DFT results

Task: estimate the PET-OMAD-S (machine-learned potential) result for In4AlP3As2 in Imm2.
Answer: GH 29.36 GPa, modulus of elasticity (Hill average) 76.23 GPa, Hill-averaged Poisson ratio 0.298, HV (empirical estimate) 4.434 GPa, aggregate compressional wave velocity VP 4.620 km s⁻¹ and vt (polycrystal) 2.479 km s⁻¹

Q: What does DFT-HSE06 give for famatinite (Cu3SbS4) (+0.5% uniaxial deformation along [001]) (remark: doubtful)?
A: The calculated min. direct gap is 0.473 eV.
In experiments on unstrained Cu3SbS4 (famatinite, I-42m), the band gap is 0.74 eV (298 K).

Task: estimate the GLLB-SC result for Mg2Zn4Se5Te in Cm.
Answer: electron band mass 0.15 mₑ

Task: estimate the rev-vdW-DF2 result for GeC in P63/mmc (-3.6% uniaxial strain along [0001]).
Answer: average volume per atom 15.5 Å³/atom

Task: estimate the DFT-PBEsol result for Rb3ClBr2 in P-3m1 (same cell size and shape as Cs3ClBr2).
Answer: elastic tensor component C33 12.92 GPa, elastic tensor component C44 5.13 GPa, Hill-averaged Poisson ratio 0.176, aggregate compressional wave velocity VP 2.139 km s⁻¹, vt (polycrystal) 1.341 km s⁻¹ and Debye temperature ΘD from the average sound velocity 124.0 K

Q: What does GW (G0W0@HSE06) give for C7H3ClN2O2 in P-1 (at 4.5 gigapascals)?
A: The calculated bandgap is 5.22 eV.

Task: estimate the SCAN+rVV10 result for PdCuAuIn in Pmmm.
Answer: electronic density of states near the Fermi level (within about 0.2 eV) 0.369 states/eV per atom and mean magnitude of the group velocity on the Fermi surface 7.689 10⁵ m/s

Q: What does MS2 give for NaCaP in F-43m?
A: The absorption edge at α = 10 μm⁻¹ is 2.526 eV, the 589 nm reflectivity is 23.12 %, the RI at 589 nm is 2.852, the Im(ñ) at 589 nm is 0.004, the RI at 193 nm is 1.146 and the Im(ñ) at 193 nm is 1.660.

Task: estimate the mBEEF result for NbTaCo3Ir in R3m.
Answer: net magnetization 0.78 Bohr magnetons per atom

Q: What does PET-OMat-S (machine-learned potential) give for GdAgS2 in I41md?
A: The lowest Γ-point phonon frequency excluding acoustic modes (imaginary reported as negative) is -31.15 cm⁻¹.

Q: What does DFT-r2SCAN give for ZrTi3Co2Ni2Ge4 in Pm (at 6 gigapascals)?
A: The a is 6.241 Å, the unit cell dimension b is 3.730 Å, the c is 7.037 Å, the crystallographic density Dx is 7.710 g/cc, the ⟨dNN⟩ is 2.424 Å and the shortest Ge–X distance (X in the first shell) is 2.318 Å.

Q: What does r²SCAN+rVV10 give for Cu5Fe in Cmmm?
A: The average volume per atom is 11.5 Å³/atom.